Simulation summary

With r2SCAN on r2SCAN+rVV10 geometries, we obtain for a C atom (bonded to 3 H and N; one of 6 alike) of intact adsorbed Ga(NMe2)3 on α-cristobalite SiO₂(101) surface with 4.9 single silanol groups per nm² (coverage 0.61 per nm²) (remark: at best metastable, as a reacted form is lower) a C Bader charge (ground state) of 0.45 e, a Bader atomic charge q(C) in the core-hole final state, hole charge counted of -0.74 e, a gain in QTAIM electron population of the adsorbate due to the core hole (exaggerates the charge transfer) of 0.09 and a spread of the C 1s initial-state shifts across like atoms (highest minus lowest) of 0.27 eV.

With r2SCAN on r2SCAN+rVV10 geometries, we obtain for a C atom (bonded to H and 2 C; one of 5 alike) of intact adsorbed aniline on bare (1̄11) surface of monoclinic ZrO₂ (coverage 0.75 per nm²) a C Bader charge (ground state) of -0.06 e, a Bader atomic charge q(C) in the core-hole final state, hole charge counted of -1.24 e, a gain in QTAIM electron population of the adsorbate due to the core hole (exaggerates the charge transfer) of 0.13 and a spread of the C 1s initial-state shifts across like atoms (highest minus lowest) of 0.14 eV.

With r2SCAN on r2SCAN+rVV10 geometries, we obtain for a C atom (in C2H9N2Si; bonded to 3 H and N; one of 2 alike) of the adsorbed product of the step N-SiH(NMe2)2* + NH3 → N-SiH(NH2)(NMe2)* + HNMe2 (earlier: SiH(NMe2)3 binds at N-H and loses NMe2 as HNMe2) on (0001) face of beta-Si₃N₄ bearing 6.0 NH₂ and 6.0 NH species per square nanometre (coverage 0.67 per nm²) (remark: the product may have lower forms) a C Bader charge (ground state) of 0.41 e, a Bader atomic charge q(C) in the core-hole final state, hole charge counted of -0.75 e and a gain in QTAIM electron population of the adsorbate due to the core hole (exaggerates the charge transfer) of 0.08.

Calculations on a C atom (in C4H10Al; bonded to 2 H, C and Al) of reacted AlEt3 (split into C4H10Al (on Ir and O) and C2H5 (on O)) on p(2×2)-O/Ir(111) (0.25 ML, fcc hollow) (coverage 0.98 per nm²) with r2SCAN on r2SCAN+rVV10 geometries (remark: other products may be lower) yield a C Bader charge (ground state) of -0.63 e, a Bader atomic charge q(C) in the core-hole final state, hole charge counted of -1.29 e and a gain in QTAIM electron population of the adsorbate due to the core hole (exaggerates the charge transfer) of 0.43.